{"formula": "a single Ni adatom on Au(111) under 3% of biaxial tension", "xc": "transition-state theory on RPBE with r²SCAN+rVV10's prefactor", "remark": "not checked against measurements; functionals disagree on its spin; the prefactor is assumed, and may be tenfold off", "rate per path of exchange with a surface atom (25 °C) [s⁻¹]": 9e+10, "rate per path of exchange with a surface atom (100 °C) [s⁻¹]": 1.9e+11}
{"formula": "niobium adatom on copper (100)", "xc": "transition-state theory on r²SCAN+rVV10", "remark": "this method missed its lab check on barriers; the prefactor is assumed, and may be tenfold off", "rate per path of exchange with a surface atom (25 °C) [s⁻¹]": 0.19, "rate per path of exchange with a surface atom (100 °C) [s⁻¹]": 87, "rate per path of exchange with a surface atom (250 °C) [s⁻¹]": 91000, "rate per path of exchange with a surface atom (400 °C) [s⁻¹]": 4.3e+06}
{"formula": "single adatom of Mo on Al(111) with one quarter of its top-layer sites taken by W", "xc": "transition-state theory on RPBE with r²SCAN+rVV10's prefactor", "remark": "not checked against measurements; the adatom is partly embedded, or the surface buckles under it; the added element's arrangement is assumed; the prefactor is assumed, and may be tenfold off", "rate per path of exchange with a surface atom (25 °C) [s⁻¹]": 0.058, "rate per path of exchange with a surface atom (100 °C) [s⁻¹]": 42, "rate per path of exchange with a surface atom (250 °C) [s⁻¹]": 78000, "rate per path of exchange with a surface atom (400 °C) [s⁻¹]": 5e+06}